First-principles data

According to GGA-PBEsol, Mg4Sb2O (space group I4/mmm) has a volume of 19 Å³/atom.

At the revPBE+D3(BJ) level, a sheet of Sb2Se3 shows an electron affinity of 4.7 eV.

At the PBE0 level, Te-site As (site 1 of 2) in Mg3STe2 (space group No. 156) (site fraction 1/8) (remark: doubtful) shows a net spin moment of the cell of 0.000 μB and a largest spin moment on one atom of 0.000 μB.

According to rSCAN, a sheet of ZrSn2Se6 (remark: doubtful: it includes the strain energy of another functional's geometry) has a formation energy of -0.8 eV/atom.

According to PET-OMat-S (machine-learned potential), a KFeSe2(0 0 1) slab (space group No. 15) (5.2 Å thick film) (remark: not the ground state) has a surface energy of 0.4 J/m2.

According to vdW-DF-cx, the (101) surface of Zr4CuHg (space group P4/mmm) (12.4 Å film) (remark: doubtful: it includes the strain energy of another functional's geometry) has a surface energy of 2.3 J/m2.

According to PET-OMat-S (machine-learned potential), a neutral N vacancy (next to 6 Zr) in Hf2Zr2CN3 (space group R-3m) (32-atom cell, from the pure elements) has a formation energy of 3.4 eV.

At the PBE+D3(BJ) level, ZrTi2SnTe8 (space group No. 10) shows a bulk modulus of 36 GPa.

According to r2SCAN+D4, a sheet of Bi2In2As3Br3 (space group No. 8) (3-layer-thick film) (remark: doubtful) has a work function of 5.4 eV.

At the GGA-PBEsol level, a SnCd2Se2Te(11-20) slab (space group No. 156) (6.3 Å thick film) shows a density of states within about 0.2 eV of the Fermi level of 0.301 states/eV per atom.

At the PET-OMat-S+D3(BJ) (machine-learned potential) level, a neutral W monovacancy in WSe2 (space group No. 194) (biaxially strained by -3% in the (0001) plane, supercell of 24 atoms, selenium-rich) shows a formation energy of 2.6 eV.

According to HSE03, a sheet of MoSSe (space group P-3m1) (3 layers) (remark: doubtful) has an ionization potential of 4.9 eV.

At the LDA level, NiAg (space group No. 166) shows a theoretical band gap of 0.0 eV.

At the GGA-PBE level, GaAl3PSb2As (space group No. 6) shows a formation energy of -0.3 eV/atom.

At the AM05 level, Cd-site Au (site 3 of 4) in Cd6SSe5 (space group No. 146) (site fraction 1/12) (remark: doubtful: it includes the strain energy of another functional's geometry) shows a substitution energy of 2.1 eV.

At the r²SCAN level, Sn2GeSi9 (space group No. 157) shows a hole mass (harmonic mean over directions) of 0.198 m_e, a shear modulus (Hill average) of 56.52 GPa, a Young's modulus (Hill average) of 137.7 GPa, a highest zone-centre vibration of the computed cell of 471.1 cm⁻¹, an energy of mixing from SnSi3 and GeSi3 in the P3m1 structure of -2.488 meV/atom and a Poisson's ratio (Hill average) of 0.218.